First-principles data

Crystal	Space group	Case	Functional	Remark	Equilibrium activation energy for diffusion by the vacancy mechanism, relative to its most stable site [eV]
cubic Mo	Im-3m	calcium impurity atoms dissolved	RPBE on r2SCAN geometries	the same calculation in r2SCAN missed its lab check on differences between solutes	3.70
Ru	P63/mmc	dissolved Ir	PBEsol on r2SCAN geometries	the same calculation in r2SCAN missed its lab check on differences between solutes	5.57